Computed values

Formula; Symmetry; Method; Remark; Result
Ti2FePt; P4/mmm; r2SCAN; With all its spins parallel, the crystal lies 6.3 meV per spin above this order in r2SCAN, which is far less than in the model. So its spins don't follow the model, and none of these values can be relied on; mean spins by Hirshfeld partitioning (Fe) 1.85 μB
Mo2CoRu; I4/mmm; r2SCAN; -; mean spins by Hirshfeld partitioning (Co) 1.09 μB
Ta6MnFe; I4/mmm; r2SCAN; -; "mean spins by Hirshfeld partitioning (Mn) 0.44 μB; mean spins by Hirshfeld partitioning (Fe) 1.56 μB"
HfWCr; Imma; r2SCAN; The state that began with all its spins parallel has lost its moments, and lies 11 meV per spin above this order in r2SCAN, which is far less than parallel spins do in the model. So its spins don't follow the model, and none of these values can be relied on; mean spins by Hirshfeld partitioning (Cr) 1.12 μB
Sc2ZrFe; Cmcm; r2SCAN; -; mean spins by Hirshfeld partitioning (Fe) 1.77 μB
NiVSe3; Ama2; r2SCAN; -; mean spins by Hirshfeld partitioning (V) 0.95 μB
Zr2CoCu; Amm2; r2SCAN; -; mean spins by Hirshfeld partitioning (Co) 1.05 μB
VCrC; P3m1; r2SCAN; -; mean spins by Hirshfeld partitioning (Cr) 0.87 μB
La5FePb3; P6_3/mcm; r2SCAN; -; mean spins by Hirshfeld partitioning (Fe) 2.30 μB
Zr6CoNi; I4/mmm; r2SCAN; -; mean spins by Hirshfeld partitioning (Co) 1.43 μB
Zr2CrIn; P4/mmm; r2SCAN; -; mean spins by Hirshfeld partitioning (Cr) 1.57 μB
Sc3FeAl3Sn2; P-62m; r2SCAN; The state that began with all its spins parallel has lost its moments, and lies 46 meV per spin above this order in r2SCAN, which is far less than parallel spins do in the model. So its spins don't follow the model, and none of these values can be relied on; mean spins by Hirshfeld partitioning (Fe) 1.46 μB
Sc5Co2In2Ga; P4/mbm; r2SCAN; -; mean spins by Hirshfeld partitioning (Co) 0.65 μB
V2Rh3Pd3; Pmmm; r2SCAN; -; mean spins by Hirshfeld partitioning (V) 1.17 μB
Ta6CoRh5; Immm; r2SCAN; -; mean spins by Hirshfeld partitioning (Co) 1.18 μB
NbVSn4; I4/mcm; r2SCAN; -; mean spins by Hirshfeld partitioning (V) 1.55 μB
CaY3Fe; Pm-3m; r2SCAN; -; mean spins by Hirshfeld partitioning (Fe) 1.33 μB
Sc2MoCr; P4mm; r2SCAN; -; mean spins by Hirshfeld partitioning (Cr) 1.50 μB
VNiRhPt; I-4m2; r2SCAN; -; mean spins by Hirshfeld partitioning (V) 0.57 μB
ZrTiMn; Imma; r2SCAN; -; mean spins by Hirshfeld partitioning (Mn) 3.07 μB
Sc5Co2Ag; I4/mcm; r2SCAN; -; mean spins by Hirshfeld partitioning (Co) 0.59 μB
Mo2CrGa; Ama2; r2SCAN; -; mean spins by Hirshfeld partitioning (Cr) 1.79 μB
Nb6FeCo; Pm-3; r2SCAN; -; "mean spins by Hirshfeld partitioning (Co) 1.33 μB; mean spins by Hirshfeld partitioning (Fe) 2.39 μB"
Sc4Co2In5; P2/m; r2SCAN; -; mean spins by Hirshfeld partitioning (Co) 1.12 μB